First-principles data

Formula  Symmetry  Method  Result
orthorhombic FrPbF$_{5}$  #74  r2SCAN shifted to the HSE06 gap  long-wavelength refractive index 1.52; electronic contribution to the dielectric constant 2.30; n at 589 nm 1.54; birefringence Δn at long wavelengths 0.044; 589 nm birefringence 0.049; reciprocal dispersive power 39
tetragonal Ba$_{2}$MgAu$_{3}$As$_{4}$  #115  DFT-r2SCAN  principal EFG component V$_{zz}$ at the Ba site 2.16 ×10²¹ V/m²; quadrupole asymmetry parameter for barium 0.89; absolute value of the nuclear quadrupole coupling constant of barium 12.3 MHz; highest Ba NQR frequency 6.93 MHz; principal EFG component V$_{zz}$ at the Mg site -0.04 ×10²¹ V/m²
trigonal Ni$_{2}$ZnIn$_{2}$  #164  DFT-r2SCAN  absolute value of the nuclear quadrupole coupling constant of zinc 21.8 MHz; highest Zn NQR frequency 6.55 MHz; principal EFG component V$_{zz}$ at the In site -10.8 ×10²¹ V/m²; quadrupole asymmetry parameter for indium 0.00; absolute value of the nuclear quadrupole coupling constant of indium 202 MHz; highest In NQR frequency 33.7 MHz
tetragonal ScCuAl$_{5}$  #123  DFT-r2SCAN  V/N 16.6 Å³/atom
MnFe3Rh12  P4/mmm  DFT-r2SCAN  shear modulus of elasticity 115 GPa; Young's modulus E 298 GPa; Poisson's ratio (μ) 0.29; mass density 11.2 g/cm^3; K 236 GPa; universal anisotropy 0.89
hexagonal YMgCo  #189  DFT-r2SCAN  Mg–Co nearest-neighbor distance 2.65 Å; Y–Co nearest-neighbor distance 2.97 Å
MnSc2TiO6  P21/c  DFT-HSE06  calculated band gap 3.00 eV
tetragonal Er$_{2}$MgGe$_{2}$  #127  DFT-r2SCAN  (ρλ)_max (worst transport axis) 45.7 ×10⁻¹⁶ Ω m²
rhombohedral Bi$_{2}$AsSe  #166  r2SCAN+rVV10  V/N 27.1 Å³/atom
orthorhombic Cu$_{2}$GeTe$_{2}$Se  #36  DFT-HSE06  calculated band gap 0.43 eV
La2ScAu3Ga4  P-4m2  DFT-r2SCAN  Bader volume averaged over La sites 22.9 Å3; Bader volume averaged over Sc sites 12.4 Å3; Bader volume averaged over Au sites 27.0 Å3; Bader volume averaged over Ga sites 18.7 Å3
orthorhombic LaY$_{4}$Te$_{6}$  #63  r2SCAN+rVV10  mean Bader effective charge Q$_{B}$ of La 1.70 e; mean Bader effective charge Q$_{B}$ of Y 1.69 e; mean Bader effective charge Q$_{B}$ of Te -1.41 e
hexagonal niobium carbide (NbC)  #194  DFT-r2SCAN  real part of the dielectric function at 633 nm -2.2; Im(ε) at 633 nm 15
SrLa4Se5  I4/mmm  r2SCAN+rVV10  (ρλ)_max (worst transport axis) 29.8 ×10⁻¹⁶ Ω m²
orthorhombic ZrIr$_{6}$Al$_{5}$  #65  DFT-r2SCAN  CIELAB lightness L* 74; CIELAB a* 3; yellowness (b*) 4; C*$_{ab}$ 5
tetragonal MnNiRhGe  #119  DFT-r2SCAN  unscreened Drude plasma energy 5.34 eV; smallest principal Drude plasma energy ħω_p 4.20 eV; lowest plasmon energy ħω_pl 17.76 eV; solar absorptance of an opaque sample 44 %; visible light transmittance of a 10 nm film 25 %; hyperbolic spectral bandwidth Δ(ħω) 0.00 eV
monoclinic Ca$_{6}$Se$_{5}$S  #12  DFT-HSE06  calculated band gap 3.01 eV
monoclinic C$_{7}$H$_{7}$Cl$_{2}$N  #14  r2SCAN+rVV10  ΔH$_{f}$ -0.11 eV atom⁻¹
orthorhombic La$_{2}$CuAsS$_{5}$  #36  DFT-r2SCAN  B$_{0}$ 66 GPa
CuSb2  Pnnm  DFT-r2SCAN  D(E$_{F}$) with spin-orbit interaction 0.42 per eV per atom
monoclinic NaCdInBr$_{4}$  #11  r2SCAN+rVV10  calculated band gap 2.85 eV
tetragonal La$_{3}$Ta$_{2}$N$_{5}$Se$_{2}$  #139  DFT-r2SCAN  band gap pressure coefficient -16.0 meV/GPa; calculated hydrostatic deformation potential of the gap (dE_g/dlnV) 1.82 eV; calculated dE_g^dir/d ln V 1.82 eV; K 114 GPa
K3La3USe8  R-3m  r2SCAN+rVV10  density-of-states mass of conduction electrons 9.7 mₑ; effective conduction band density of states (300 K) 7.6e+20 cm^-3; energy distance to the next-lowest conduction band with the same spin orientation 0.06 eV; m$_{h}$* 19 mₑ; m$_{h}$* (DOS) 9.9 mₑ; effective DOS N$_{v}$ (T = 300 K) 7.8e+20 cm^-3
tetragonal ScZrGa  #107  DFT-r2SCAN  Sc 3d PDOS at E$_{F}$ (states/eV/Sc atom) 0.71; Zr 4d PDOS at E$_{F}$ (states/eV/Zr atom) 0.76; Ga 4s PDOS at E$_{F}$ (states/eV/Ga atom) 0.015; Ga 4p PDOS at E$_{F}$ (states/eV/Ga atom) 0.32